Simulation summary

| Compound | Space group | Case | Method | Remark | Result |
|---|---|---|---|---|---|
| Si(110), with one H on each top Si atom | - | butanethiol adsorbed, 1.25 nm² cell | optB88-vdW//r²SCAN+rVV10 | not checked against measurements | energy of molecular adsorption, with negative values meaning bound -0.52 eV |
| H2O2* → 2 OH* on Cu(111) | - | - | r²SCAN+rVV10//rev-vdW-DF2 | not checked against measurements | reaction energy relative to isolated adsorbed species, without coadsorbate interactions -3.82 eV |
| the gas-phase reaction Pt(CO)3(py) → Pt(CO)3 + pyridine | - | py: pyridine | ωB97M(2)//PBE0-D3(BJ) | not checked against measurements | ΔH_diss(298 K) of the bond 31.8 kJ mol⁻¹ |
| the gas-phase dissociative ionization e⁻ + Ge(OH) → Ge⁺ + OH + 2 e⁻ | - | - | ωB97M-V//ωB97X-D3(BJ) | not checked against measurements | thermochemical threshold at 0 K 11.86 eV |
| monoclinic (P21/c) ZrO2 with Nd on 6.25% of the cation sites and compensating vacancies on 1.56% of the O sites | - | stress-free, one quasi-random Zr30Nd2O63 cell | PBEsol | not checked against measurements | energy relative to the polar o-phase (Pca2_1) -31.5 meV per formula unit |
| CoSi | P213 | randomly placed interstitial H atoms, 12.0 per 100 lattice sites | PBEsol | - | Fermi-level DOS per atom 0.42 states/(eV atom) |
| amorphous indium gallium zinc oxide with an atomic ratio of In:Ga:Zn = 5:1:6 | - | O atom (bonded to 1 In and 3 Zn; 2.79 Å from the defect) at an O vacancy holding one H (charge -1; as H on metal; the missing O was bonded to 1 In, 1 Ga and 2 Zn; nearest metals Zn at 1.9 Å, Ga at 1.9 Å, In at 2.2 Å, Zn at 2.3 Å and Zn at 3.4 Å) | HSE06 on r²SCAN geometries | such values missed their lab check; a learned potential made the glass; it may ionize in a larger cell; metals trap two of the electrons, and in HSE06 such forms are almost never as stable as charge +1 | oxygen-17 quadrupolar coupling C_Q -1.07 MHz |
| InGaZnO4 (amorphous, quench rate = 270 K/ps) | - | O atom (bonded to 3 In and 1 Ga; 3.34 Å from the defect) at interstitial H (charge +1; as a hydroxyl; nearest metals Ga at 2.5 Å, Ga at 2.6 Å, Ga at 2.7 Å, In at 2.8 Å and Zn at 2.8 Å) | LAK on r²SCAN geometries | such values missed their lab check; a learned potential made the glass | oxygen-17 quadrupolar coupling C_Q 1.61 MHz |
| Ta(NMe2)5 adsorbed on β-Si3N4(0001) with 6.0 OH and 6.0 NH per nm² | - | intact molecule, surface coverage 0.67 nm^-2 | r²SCAN+rVV10 | the surface is metastable, as it has a lower form; at best metastable, as a reacted form is lower in r2SCAN+rVV10 | net charge of the adsorbed species by Bader partitioning 0.13 e; vacuum level shift ΔE_vac due to adsorption -1.14 eV |
| polar Pca2₁ ZrO2 with cation-site fractions of 6.25% Gd and 6.25% Ta | - | cell and ions relaxed to zero stress, single Zr28Gd2Ta2O64 SQS cell | r²SCAN+rVV10 | - | mean net Bader charge of Gd 2.21 e; mean net Bader charge of Zr 2.69 e; mean net Bader charge of Ta 3.04 e; mean net Bader charge of O -1.34 e |
| orthorhombic intermetallic Y3Ag3Ga8 | Immm | r2SCAN-optimized geometry with lattice parameters a < b < c | LAK + Boltzmann transport with a constant mean free path | not checked against measurements | [ρ(B) − ρ(0)]/ρ(0) (orbital, B ⊥ J, mean of three axes, Bλ = 100 T nm) 4.1 %; [ρ(B) − ρ(0)]/ρ(0) (orbital, B ⊥ J, mean of three axes, Bλ = 1000 T nm) 83 %; relative resistivity change from orbital motion in a longitudinal magnetic field, averaged over three axes at Bℓ = 100 T nm 1.9 %; relative resistivity change from orbital motion in a longitudinal magnetic field, averaged over three axes at Bℓ = 1000 T nm 29 % |
| AlH2(Me-amd)* on Rh(111) | - | Me-amd: N,N'-dimethylacetamidinate | detailed balance with unit sticking on r²SCAN+rVV10//rev-vdW-DF2 | the same calculation in rev-vdW-DF2 missed its lab check on binding energies; a bond is so stretched that an adsorbate may be little more than its pieces; some starts fell apart, so it may be short-lived; the slab's lower magnetic state isn't used | log₁₀ of the desorption rate coefficient in s⁻¹ at 200 °C -26.9; log₁₀ of the desorption rate coefficient in s⁻¹ at 300 °C -19.3; log₁₀ of the desorption rate coefficient in s⁻¹ at 400 °C -14.0 |
| gaseous BFCl⁺ | - | singlet, cation of: chlorofluoroboron | ωB97X-D3(BJ) | - | Hirshfeld atomic charge of B 0.64 e; Hirshfeld atomic charge of F 0.04 e; Hirshfeld atomic charge of Cl 0.32 e |
| WSi2 | I4/mmm | off-center H on Si's site | PBEsol + defect scattering theory | not checked against measurements; only the initial slope, as a whole at.% may add far less; may not be converged with the cell's size | Tr(Δρ_0)/(3c) (c → 0) 81.8 μΩ cm per at.% |
| Si22C22O33H66 model of organosilicate glass (SiCOH) with a methyl-to-silicon ratio of 1 | - | one H2 molecule, saddle point at one cell's diffusion bottleneck, centred 1.74 Å from the closest atom of the pristine glass, with a shortest contact of 2.20 Å (H–H) | r²SCAN+rVV10 | the glass is a bond-switching model | highest harmonic frequency of the guest (host atoms fixed) 4400 cm⁻¹; harmonic vibrational frequency of the guest's 2nd highest mode with the glass atoms frozen 400 cm⁻¹; 3rd highest harmonic normal-mode frequency of the gas species with the glass network fixed 190 cm⁻¹; 4th highest guest harmonic frequency in the frozen-host approximation 160 cm⁻¹; 5th highest guest harmonic frequency in the frozen-host approximation 140 cm⁻¹ |
| In(SiH3) → In + SiH3 (gas phase) | - | - | PBE0-D3(BJ)//ωB97X-D3(BJ) | not checked against measurements | bond strength (BDE, 0 K) 2.03 eV |
| a-SiO2 slab with 4.1 surface OH per nm² | - | reaction O-[C3H9Si]* + Hf(OiPr)4 → O-Hf(OiPr)3* + [C3H9Si]OiPr (Hf(OiPr)4 = tetraisopropoxohafnium) at a full inhibitor layer of (dimethylamino)trimethylsilane (bound by SiMe3(NMe2) + H* → SiC3H9* + C2H7N; 2.8 per nm²), 1.45 nm² periodic slab, gas held at 10 Pa | transition-state theory on ωB97M-V//r²SCAN+rVV10 | not checked against measurements; an unconfirmed saddle; one patch of a glass that a learned potential made; the slab has a lower form; with estimated vibrations | decadic logarithm of the rate coefficient in s⁻¹ for reaction out of the adsorbed state at 250 °C -8.0 |
| HfO2(-111) (monoclinic, hydroxylated, 2.3 terminal OH nm⁻² + 2.3 bridging OH nm⁻²) | - | C atom (bonded to H, O and C) of intact adsorbed benzaldehyde, θ = 0.76 nm⁻² | r²SCAN on r²SCAN+rVV10 geometries | less sure, as electrons probably drifted into a level that the hole pulls down | Bader charge of C with the core hole (hole charge included) -0.14 e; gain in QTAIM electron population of the adsorbate due to the core hole (exaggerates the charge transfer) 0.26 |
| bixbyite In2O3 | - | nearest-neighbor O(i)–O(i) pair, most stable geometry for each charge state | HSEsol | the pair may not be bound; not checked against measurements | ΔV_rel (q = +2, E_F = E_V) 17.3 Å^3; ΔV_rel (q = +2, E_F = E_C) 28.4 Å^3; lower bound over defect orientations of the formation energy change per unit tensile biaxial strain in the (001) plane, charge +2, Fermi level at VBM -247 meV/%; upper bound over defect orientations of the formation energy change per unit tensile biaxial strain in the (001) plane, charge +2, Fermi level at VBM -111 meV/%; rate of change of the formation energy with uniaxial-stress tensile strain along [110], q = +2, Fermi energy at the valence band edge, lowest value over orientations -128 meV/%; strain coefficient of the formation energy (tension positive) for uniaxial loading along [110] with free lateral relaxation, most positive over orientations, charge +2, Fermi level at E_V -5 meV/% |
| reaction CNH* → NH* + C* on Mo/Si-terminated tetragonal MoSi2(110) | - | - | optB88-vdW//rev-vdW-DF2 | the same calculation in rev-vdW-DF2 missed its lab check | activation energy from the adsorbed reactant 1.15 eV |
| heavily Be-doped GaN (P6₃mc) at a doping level of 9.2×10²⁰ cm⁻³ (2.08% of Ga replaced) | - | periodically doped with neutral impurities, r2SCAN cell parameters from before doping, excluding SOC | r²SCAN | not checked against measurements | hole Fermi energy E_v − E_F of the undoped host at equal hole density in the rigid-band approximation 0.133 eV; DOS at the Fermi level in the rigid-band approximation (undoped host, same hole density) 1.1e+22 per eV per cm³ |
| rutile TiO2 | P42/mnm | Ag on Ti's site, net spin 1 μB at charge 0 and 0 μB at charge -1, in a metastable form at charge 0 | r²SCAN | the spin is unsure; the carrier changes its orbital on the way; depends on the cell's size; from an extrapolated curve; such barriers missed their lab check, and real ones can be far lower | electron capture barrier E_b (classical, CCD, initial charge state q = 0) 0.54 eV |
| monoclinic ZrO2 | P21/c | nearest-neighbor v(O)–F(O) pair, O site (4 × Zr, 2.15–2.27 Å) + O site (3 × Zr, 2.05–2.16 Å), q = +1 | r²SCAN | such values missed their lab check, which had only other elements | Zr 3d initial-state CLS (binding-energy scale, perfect-crystal reference) of one atom at a distance of 1.6 Å from the defect centre 0.09 eV; Zr 3d initial-state CLS (binding-energy scale, perfect-crystal reference) of one atom at a distance of 2.7 Å from the defect centre 0.01 eV; Zr 3d initial-state CLS (binding-energy scale, perfect-crystal reference) of one atom at a distance of 2.9 Å from the defect centre 0.44 eV; Zr 3d initial-state CLS (binding-energy scale, perfect-crystal reference) of one atom at a distance of 3.0 Å from the defect centre -0.27 eV; Zr 3d initial-state CLS (binding-energy scale, perfect-crystal reference) of one atom at a distance of 3.5 Å from the defect centre -0.30 eV; Zr 3d initial-state CLS (binding-energy scale, perfect-crystal reference) of one atom at a distance of 3.6 Å from the defect centre 0.34 eV |
| GeH(GeH3)2-GeH3 + H2O2 reaction in water (Ge–Ge bond oxidation, Ge cluster model) | - | +3 explicit H2O, 1 M etchant, 1-step oxidation | PBE0-D3(BJ)/SMD//B3LYP-D4 | this method missed its lab check; B3LYP-D4 and ωB97M-V disagree, so the saddle may be misplaced; ωB97M-V's barriers for Ge and SiGe are far above those from measured etch rates | Δ‡G at 25 °C (greatest increase from the reactants or any preceding local minimum) 151.3 kJ mol⁻¹; log10 of the per-bond transition state theory rate in s⁻¹ at 25 °C in 1 M etchant -13.7 |